Simulation summary

1. amorphous Ga2O3 network, reaction Ga-O + NH3 → Ga-NH2 + H-O of one molecule with one Ga-O bond, at a typical 2.01 Å bond making Ga–O–Ga angles of 112° and 136°, target Ga bonded to 6 O, leaving O to 3 Ga: rev-vdW-DF2 on r2SCAN+rVV10 geometries (remark: barely checked against measurements; a learned potential made the glass; other bonds change too; probably about 0.2 eV too low, to judge by coupled cluster on molecules; the search is unsure in glasses with a metal; a higher saddle may lie on the way) activation energy Ea from the lowest-energy pre-reaction state at the bond 0.85 eV
2. amorphous ternary oxide containing indium and zinc in a mole ratio of 2 to 1, O atom (bonded to 3 In; 2.82 Å from the defect) at an O vacancy holding two H (charge +2; as one H on metal and a hydroxyl; the missing O was bonded to 2 In and 2 Zn; nearest metals Zn at 2.2 Å, In at 2.2 Å, Zn at 2.3 Å, In at 2.6 Å and In at 2.9 Å): HSE06 on r2SCAN geometries (remark: such values missed their lab check; a learned potential made the glass; includes a lasting rearrangement of the glass) nuclear quadrupole coupling constant C_Q of ¹⁷O 5.82 MHz
3. amorphous In-Ga oxide (In:Ga = 1:2), H atom (of a hydroxyl; nearest O at 1.002 and 1.64 Å; its O has Ga at 1.90 Å (which has 4 O), Ga at 1.95 Å (5 O)) at interstitial H (charge +1; as a hydroxyl; nearest metals Ga at 2.2 Å, Ga at 2.4 Å, Ga at 2.5 Å, In at 2.9 Å and Ga at 3.3 Å): HSE06 on r2SCAN geometries (remark: such values missed their lab check, which had only other elements; a learned potential made the glass) ²H quadrupole coupling C_Q (eQV_zz/h) 0.186 MHz, EFG asymmetry parameter η 0.01
4. N2H4* → NH2NH* + H*, Rh(111), 2.5 Me-amd nm⁻² precoverage, 1.57 nm² cell, Me-amd: N,N'-dimethylacetamidinate: harmonic transition-state theory on optB88-vdW//rev-vdW-DF2 (remark: the same calculation in rev-vdW-DF2 missed its lab check on clean surfaces' barriers) log10(k1/s⁻¹), forward step, T = 200 °C 5.6, log10(k1/s⁻¹), forward step, T = 300 °C 6.8, log10(k1/s⁻¹), forward step, T = 400 °C 7.7, log10 of the reverse rate coefficient in s⁻¹ per surface site at 300 °C, for unit coverages of the reacting species 4.0